Calculations on LiGdO$_{2}$ (#62) (temperature: 300 K) with DFT-r2SCAN yield a third- to second-order force ratio F$_{3}$/F$_{2}$ in percent at classical thermal displacements of 17, a Γ$_{4ph}$ as a percentage of Γ$_{total}$ for heat-carrying phonons of 11 and a wave-like tunneling share of κ$_{L}$ in percent of 9.
Calculations on BiCoIrO$_{6}$ (#102) (temperature: 300 K) with r2SCAN+U yield a third- to second-order force ratio F$_{3}$/F$_{2}$ in percent at classical thermal displacements of 14, a Γ$_{4ph}$ as a percentage of Γ$_{total}$ for heat-carrying phonons of 4 and a wave-like tunneling share of κ$_{L}$ in percent of 2.